With HSE06, we obtain for $\mathrm{He_{i}}^{×}$ in silicon (Si) (P2$_{1}$/m, monoclinic) (36-site supercell, all Δμ = 0 relative to the elemental phases) a defect formation energy of 0.26 eV. Calculations on a (11$\bar{2}$0) slab of Sn$_{2}$Pd$_{4}$ScY (R$\bar{3}$m, rhombohedral) (11.6 Å thin film) with r²SCAN yield a surface formation energy of 1.16 J m⁻². With r²SCAN, we obtain for Bi$_{2}$Sb$_{4}$O$_{8}$BrCl (I4/mmm, tetragonal) a C$_{33}$ of 88.66 GPa, a C$_{44}$ of 22.61 GPa, a Hill-averaged Poisson ratio of 0.286, a polycrystalline longitudinal sound velocity of 4.215 km s⁻¹, a polycrystalline transverse sound velocity of 2.306 km s⁻¹ and an elastic Debye temperature θ$_{D}$ of 299.6 K. Calculations on a (010) slab of W$_{3}$NbTa$_{2}$ (Cmmm, orthorhombic) (6.8 Å thin film) with HSE12 yield a calculated bandgap of 0.00 eV. Calculations on a (11$\bar{2}$0) slab of SrLi$_{2}$Na$_{2}$P$_{2}$ (R$\bar{3}$m, rhombohedral) (6.6 Å thin film) with r2SCAN+D3(BJ)-ATM yield a valence band maximum below the vacuum level of 3.58 eV. With AM05, we obtain for $\mathrm{Vac_{Te}}^{×}$ (next to 3 Ba, 2 Ca and 1 Y) in YCaBa$_{2}$Te$_{4}$ (P2/m, monoclinic) (32-site supercell) a mean density of states in a window of roughly ±0.4 eV centred on E$_{F}$ of 0.381 states/eV per atom. Calculations on Al$_{2}$ZnY$_{3}$ (P$\bar{3}$m1, trigonal) with MACE-MPA-0 (machine-learned potential) yield a C$_{44}$ of 32.41 GPa, a Hill-averaged Poisson ratio of 0.249, a polycrystalline longitudinal sound velocity of 4.940 km s⁻¹, a polycrystalline transverse sound velocity of 2.857 km s⁻¹ and an elastic Debye temperature θ$_{D}$ of 329.8 K. With HSE06, we obtain for FeTi$_{3}$Zr$_{3}$Se$_{2}$ (P31m, trigonal) a mean density of states in a window of roughly ±0.4 eV centred on E$_{F}$ of 0.466 states/eV per atom.